Simulation summary

| compound | space group | case | functional | remark | result |
|---|---|---|---|---|---|
| CdI2-type Te₂Ti | - | structure optimized with r2SCAN | r²SCAN+SOC | without dispersion, so weakly bound layers or chains may lie too far apart; the lattice has imaginary phonons at 295 K in one or more functionals | ρλ along the a axis at constant λ 26.3 ×10⁻¹⁶ Ω m²; (ρ₀λ)_c, constant mean free path 139 ×10⁻¹⁶ Ω m²; product of bulk resistivity and electron mean free path ρ0λ (constant λ, conductivity averaged over directions) 36.0 ×10⁻¹⁶ Ω m² |
| Y-Mg-Ga compound YMgGa | No. 189 | structure optimized with r2SCAN | DFT (r2SCAN) | - | ρλ along the a axis at constant λ 175 ×10⁻¹⁶ Ω m²; (ρ₀λ)_c, constant mean free path 58.2 ×10⁻¹⁶ Ω m²; product of bulk resistivity and electron mean free path ρ0λ (constant λ, conductivity averaged over directions) 105 ×10⁻¹⁶ Ω m² |
| Nb2InC MAX phase | P63/mmc | r2SCAN structure | DFT (PBEsol) | - | ρλ along the a axis at constant λ 12.8 ×10⁻¹⁶ Ω m²; (ρ₀λ)_c, constant mean free path 20.8 ×10⁻¹⁶ Ω m²; product of bulk resistivity and electron mean free path ρ0λ (constant λ, conductivity averaged over directions) 14.7 ×10⁻¹⁶ Ω m² |
| hafnium tungsten silicide HfWSi | No. 62 | structure optimized with r2SCAN, axes chosen so that c > a > b | DFT (PBEsol) | - | ρλ along the a axis at constant λ 15.7 ×10⁻¹⁶ Ω m²; ρ₀λ product along b (constant mean free path approximation) 25.4 ×10⁻¹⁶ Ω m²; (ρ₀λ)_c, constant mean free path 20.4 ×10⁻¹⁶ Ω m²; product of bulk resistivity and electron mean free path ρ0λ (constant λ, conductivity averaged over directions) 19.7 ×10⁻¹⁶ Ω m² |
| L12 Pd₃Sc | - | structure optimized with r2SCAN | LAK | - | ρ₀λ figure of merit in the constant-mean-free-path approximation 13.6 ×10⁻¹⁶ Ω m² |
| B2 LiTl | - | structure optimized with r2SCAN | r²SCAN+SOC | - | ρ₀λ figure of merit in the constant-mean-free-path approximation 10.9 ×10⁻¹⁶ Ω m² |
| titanium copper silicide TiCuSi | No. 62 | structure optimized with r2SCAN, axes chosen so that c > a > b | DFT (r2SCAN) | - | ρλ along the a axis at constant λ 13.0 ×10⁻¹⁶ Ω m²; ρ₀λ product along b (constant mean free path approximation) 23.8 ×10⁻¹⁶ Ω m²; (ρ₀λ)_c, constant mean free path 23.4 ×10⁻¹⁶ Ω m²; product of bulk resistivity and electron mean free path ρ0λ (constant λ, conductivity averaged over directions) 18.5 ×10⁻¹⁶ Ω m² |
| SrGa2H2 | P-3m1 | r2SCAN structure | hybrid DFT (HSE06) | its Fermi surface is small, so slight doping could change this greatly | ρλ along the a axis at constant λ 257 ×10⁻¹⁶ Ω m²; (ρ₀λ)_c, constant mean free path 324 ×10⁻¹⁶ Ω m²; product of bulk resistivity and electron mean free path ρ0λ (constant λ, conductivity averaged over directions) 276 ×10⁻¹⁶ Ω m² |
| calcium gold germanide CaAu₂Ge₂ | No. 139 | structure optimized with r2SCAN | LAK | - | ρλ along the a axis at constant λ 17.2 ×10⁻¹⁶ Ω m²; (ρ₀λ)_c, constant mean free path 11.0 ×10⁻¹⁶ Ω m²; product of bulk resistivity and electron mean free path ρ0λ (constant λ, conductivity averaged over directions) 14.5 ×10⁻¹⁶ Ω m² |
| L21 InNi₂Sc | - | - | DFT (PBEsol) | not checked against measurements | ρ₀λ figure of merit in the constant-mean-free-path approximation 9.07 ×10⁻¹⁶ Ω m² |
| Zr3Al2 | P42/mnm | r2SCAN structure | r²SCAN+SOC | - | ρλ along the a axis at constant λ 24.1 ×10⁻¹⁶ Ω m²; (ρ₀λ)_c, constant mean free path 10.7 ×10⁻¹⁶ Ω m²; product of bulk resistivity and electron mean free path ρ0λ (constant λ, conductivity averaged over directions) 17.0 ×10⁻¹⁶ Ω m² |
| CsCl-type LaTl | Pm-3m | r2SCAN structure | LAK | - | ρ₀λ figure of merit in the constant-mean-free-path approximation 25.8 ×10⁻¹⁶ Ω m² |
| La-Rh-Ga compound LaRh₃Ga₂ | No. 191 | structure optimized with r2SCAN | LAK | - | ρλ along the a axis at constant λ 24.2 ×10⁻¹⁶ Ω m²; (ρ₀λ)_c, constant mean free path 5.34 ×10⁻¹⁶ Ω m²; product of bulk resistivity and electron mean free path ρ0λ (constant λ, conductivity averaged over directions) 11.1 ×10⁻¹⁶ Ω m² |
| Heusler GaNi₂Sc | - | structure optimized with r2SCAN | DFT (PBEsol) | - | ρ₀λ figure of merit in the constant-mean-free-path approximation 8.69 ×10⁻¹⁶ Ω m² |
| lanthanum nickel silicide LaNi₂Si | No. 166 | - | RPBE | not checked against measurements | ρλ along the a axis at constant λ 9.12 ×10⁻¹⁶ Ω m²; (ρ₀λ)_c, constant mean free path 25.3 ×10⁻¹⁶ Ω m²; product of bulk resistivity and electron mean free path, averaged over current directions, with constant mean free path 11.6 ×10⁻¹⁶ Ω m² |
| Ba-Cd compound BaCd | No. 221 | structure optimized with r2SCAN | hybrid DFT (HSE06) | - | ρ₀λ figure of merit in the constant-mean-free-path approximation 16.3 ×10⁻¹⁶ Ω m² |
| Li-Tl compound Li₃Tl | No. 225 | structure optimized with r2SCAN | DFT (PBEsol) | - | ρ₀λ figure of merit in the constant-mean-free-path approximation 10.3 ×10⁻¹⁶ Ω m² |
| Heusler Ag₂InSc | - | structure optimized with r2SCAN | DFT (PBEsol) | - | ρ₀λ figure of merit in the constant-mean-free-path approximation 14.9 ×10⁻¹⁶ Ω m² |
| T′-La₂O₄Pd | No. 139 | structure optimized with r2SCAN | LAK | it has a gap, or nearly one, in some functional, so may be no metal | ρλ along the a axis at constant λ 40.3 ×10⁻¹⁶ Ω m²; (ρ₀λ)_c, constant mean free path 8940 ×10⁻¹⁶ Ω m²; product of bulk resistivity and electron mean free path ρ0λ (constant λ, conductivity averaged over directions) 60.3 ×10⁻¹⁶ Ω m² |
| α-NbPd₃ | - | structure optimized with r2SCAN | r²SCAN+SOC | - | ρλ along the a axis at constant λ 11.7 ×10⁻¹⁶ Ω m²; (ρ₀λ)_c, constant mean free path 19.6 ×10⁻¹⁶ Ω m²; product of bulk resistivity and electron mean free path ρ0λ (constant λ, conductivity averaged over directions) 13.5 ×10⁻¹⁶ Ω m² |
| La-Rh compound La₂Rh₇ | No. 166 | structure optimized with r2SCAN | DFT (r2SCAN) | - | ρλ along the a axis at constant λ 11.2 ×10⁻¹⁶ Ω m²; (ρ₀λ)_c, constant mean free path 22.7 ×10⁻¹⁶ Ω m²; product of bulk resistivity and electron mean free path ρ0λ (constant λ, conductivity averaged over directions) 13.5 ×10⁻¹⁶ Ω m² |
| yttrium rhodium boride YRh₃B₂ | No. 191 | structure optimized with r2SCAN | LAK | - | ρλ along the a axis at constant λ 29.8 ×10⁻¹⁶ Ω m²; (ρ₀λ)_c, constant mean free path 5.76 ×10⁻¹⁶ Ω m²; product of bulk resistivity and electron mean free path ρ0λ (constant λ, conductivity averaged over directions) 12.5 ×10⁻¹⁶ Ω m² |
| W-Ni compound WNi₄ | No. 87 | structure optimized with r2SCAN | LAK | - | ρλ along the a axis at constant λ 15.7 ×10⁻¹⁶ Ω m²; (ρ₀λ)_c, constant mean free path 8.71 ×10⁻¹⁶ Ω m²; product of bulk resistivity and electron mean free path ρ0λ (constant λ, conductivity averaged over directions) 12.4 ×10⁻¹⁶ Ω m² |
| C14 Laves phase Au₂K | - | structure optimized with r2SCAN | LAK | - | ρλ along the a axis at constant λ 19.8 ×10⁻¹⁶ Ω m²; (ρ₀λ)_c, constant mean free path 21.2 ×10⁻¹⁶ Ω m²; product of bulk resistivity and electron mean free path ρ0λ (constant λ, conductivity averaged over directions) 20.2 ×10⁻¹⁶ Ω m² |
| NbPSe | No. 71 | structure optimized with r2SCAN, axes chosen so that c > b > a | DFT (PBEsol) | - | ρλ along the a axis at constant λ 19.0 ×10⁻¹⁶ Ω m²; ρ₀λ product along b (constant mean free path approximation) 18.6 ×10⁻¹⁶ Ω m²; (ρ₀λ)_c, constant mean free path 30.3 ×10⁻¹⁶ Ω m²; product of bulk resistivity and electron mean free path ρ0λ (constant λ, conductivity averaged over directions) 21.5 ×10⁻¹⁶ Ω m² |
| LuRe2 | P63/mmc | r2SCAN structure | DFT (PBEsol) | - | ρλ along the a axis at constant λ 13.9 ×10⁻¹⁶ Ω m²; (ρ₀λ)_c, constant mean free path 10.2 ×10⁻¹⁶ Ω m²; product of bulk resistivity and electron mean free path ρ0λ (constant λ, conductivity averaged over directions) 12.4 ×10⁻¹⁶ Ω m² |
| mitrofanovite Pt₃Te₄ | - | structure optimized with r2SCAN | hybrid DFT (HSE06) | without dispersion, so weakly bound layers or chains may lie too far apart | ρλ along the a axis at constant λ 17.2 ×10⁻¹⁶ Ω m²; (ρ₀λ)_c, constant mean free path 51.7 ×10⁻¹⁶ Ω m²; product of bulk resistivity and electron mean free path ρ0λ (constant λ, conductivity averaged over directions) 22.1 ×10⁻¹⁶ Ω m² |
| Ti3AuH3 | Pm-3n | r2SCAN structure | hybrid DFT (HSE06) | - | ρ₀λ figure of merit in the constant-mean-free-path approximation 31.0 ×10⁻¹⁶ Ω m² |
| epsilon-NiIn | P6/mmm | - | DFT (PBEsol) | not checked against measurements | ρλ along the a axis at constant λ 30.3 ×10⁻¹⁶ Ω m²; (ρ₀λ)_c, constant mean free path 6.04 ×10⁻¹⁶ Ω m²; product of bulk resistivity and electron mean free path, averaged over current directions, with constant mean free path 12.9 ×10⁻¹⁶ Ω m² |
| Zr-Cu-Ag compound ZrCu₄Ag | No. 216 | structure optimized with r2SCAN | DFT (PBEsol) | - | ρ₀λ figure of merit in the constant-mean-free-path approximation 11.5 ×10⁻¹⁶ Ω m² |
| yttrium rhodium boride YRhB₄ | No. 55 | r2SCAN-relaxed structure, c < a < b | LAK | - | ρλ along the a axis at constant λ 23.5 ×10⁻¹⁶ Ω m²; ρ₀λ product along b (constant mean free path approximation) 20.6 ×10⁻¹⁶ Ω m²; (ρ₀λ)_c, constant mean free path 37.7 ×10⁻¹⁶ Ω m²; product of bulk resistivity and electron mean free path ρ0λ (constant λ, conductivity averaged over directions) 25.5 ×10⁻¹⁶ Ω m² |
| Mg-Hg compound Mg₂Hg | No. 62 | structure optimized with r2SCAN, axes chosen so that c > a > b | LAK | - | ρλ along the a axis at constant λ 12.7 ×10⁻¹⁶ Ω m²; ρ₀λ product along b (constant mean free path approximation) 12.8 ×10⁻¹⁶ Ω m²; (ρ₀λ)_c, constant mean free path 12.2 ×10⁻¹⁶ Ω m²; product of bulk resistivity and electron mean free path ρ0λ (constant λ, conductivity averaged over directions) 12.6 ×10⁻¹⁶ Ω m² |